Simulation summary

Sc2O2Se (P-3m1) was studied in r2SCAN, where its lowest optical-branch frequency at the BZ center (negative for an imaginary mode) equals 149.6 1/cm.
Y₂Co₃Al (R3̄m) was studied in r2SCAN, where its lowest optical-branch frequency at the BZ center (negative for an imaginary mode) equals -35.10 1/cm.
Co₂GaGe (Fm3̄m) ((001) in-plane biaxial strain of +4.5%) was studied in LDA, where its lowest optical-branch frequency at the BZ center (negative for an imaginary mode) equals 113.1 1/cm.
Within r2SCAN, Ca4SnTe5 (I4/mmm) is found to have a lowest optical-branch frequency at the BZ center (negative for an imaginary mode) of -31.27 1/cm.
Within PET-OMat-S (machine-learned potential), In₃Pb (Pm3̄m) is found to have a lowest optical-branch frequency at the BZ center (negative for an imaginary mode) of 39.99 1/cm.
dihafnium selenide (P6₃/mmc) was studied in PBEsol, where its lowest optical-branch frequency at the BZ center (negative for an imaginary mode) equals 75.54 1/cm.
Within BEEF-vdW, GeGaSbSe (P3m1) is found to have a lowest optical-branch frequency at the BZ center (negative for an imaginary mode) of 54.49 1/cm.
Within r2SCAN, orthorhombic NiGe (Pnma) (-2% biaxial strain in the (001) plane) is found to have a lowest optical-branch frequency at the BZ center (negative for an imaginary mode) of 105.9 1/cm.
Ta₄CN (C2/m) was studied in PBEsol, where its lowest optical-branch frequency at the BZ center (negative for an imaginary mode) equals 113.7 1/cm.
Within PBEsol, CdPb2S3 (Immm) (+0.8% biaxial strain in the (001) plane) is found to have a lowest optical-branch frequency at the BZ center (negative for an imaginary mode) of -47.83 1/cm.
Within PET-OMat-S (machine-learned potential), Ru₂AlCu (R3̄m) (keeping the Ru₂NiCu lattice) is found to have a lowest optical-branch frequency at the BZ center (negative for an imaginary mode) of 80.93 1/cm.
ordered InP₀.₂₅As₀.₇₅ (I4̄2m) was studied in GFN1-xTB (tight binding), where its lowest optical-branch frequency at the BZ center (negative for an imaginary mode) equals 18.69 1/cm.